a free-standing (011) film of 8 cation layers cut from polar orthorhombic (Pca21) HfO2, polar axis c, with 1 H2O taken up on each face per 37 Å² cell by r2SCAN+rVV10 (remark: not checked against measurements; sensitive to the arrangement of H) => E$_{vac}$ at the face with positive polarisation charge referenced to E$_{vac}$ at the face with negative polarisation charge -2.39 eV
vacuum-separated ZrO$_{2}$ (111) slab containing 4 cation planes and constructed from the non-centrosymmetric orthorhombic structure (space group Pca2_1), polar axis c, with 4 H2O taken up on each face and 1 × (H⁺ taken off on the positive face and H⁺ added on the negative face) per 46 Å² cell by LDA on r2SCAN+rVV10 geometries (remark: not checked against measurements; some molecules are loosely bound and turn easily; sensitive to the arrangement of H) => E$_{vac}$ at the face with positive polarisation charge referenced to E$_{vac}$ at the face with negative polarisation charge 0.79 eV